1. tetragonal Fr$_{3}$Mg$_{2}$H$_{7}$ (I4/mmm): HSE calculated min. direct gap 4.19 eV, calculated E$_{gap}$ with SO coupling 3.59 eV, calculated lowest direct bandgap including spin-orbit interaction 4.17 eV
2. tetragonal Cs$_{2}$PuBr$_{2}$Cl$_{4}$ (I4/mmm): HSE calculated min. direct gap 2.85 eV
3. rhombohedral BaSr$_{8}$As$_{6}$ (R$\bar{3}$): r²SCAN+rVV10 calculated min. direct gap 1.40 eV
4. monoclinic Rb$_{2}$NaAlO$_{3}$ (C2/m): r²SCAN calculated min. direct gap 3.38 eV
5. orthorhombic Na$_{2}$YReN$_{4}$ (I2$_{1}$2$_{1}$2$_{1}$): HSE calculated min. direct gap 2.56 eV, calculated E$_{gap}$ with SO coupling 2.54 eV, calculated lowest direct bandgap including spin-orbit interaction 2.56 eV
6. TlCd3(CO3)4 (R32): r²SCAN calculated min. direct gap 0.45 eV, calculated E$_{gap}$ with SO coupling 0.38 eV
7. monoclinic C$_{6}$H$_{12}$Cl$_{2}$MnN$_{4}$O$_{2}$ (P2$_{1}$/c): r²SCAN+rVV10 calculated min. direct gap 3.10 eV
8. Ta3NbS6 (P6322): HSE calculated min. direct gap 0.65 eV
9. trigonal Ba$_{2}$CuZnO$_{2}$Se$_{2}$ (P3m1): HSE calculated min. direct gap 1.49 eV
10. tetragonal CsRbSr$_{2}$As$_{2}$ (P4mm): HSE calculated min. direct gap 1.74 eV, calculated E$_{gap}$ with SO coupling 1.50 eV
11. C30H40FeN2S6 (P-1): HSE calculated min. direct gap 1.67 eV
12. monoclinic Fe$_{2}$VBr$_{8}$ (C2/m): HSE calculated min. direct gap 1.97 eV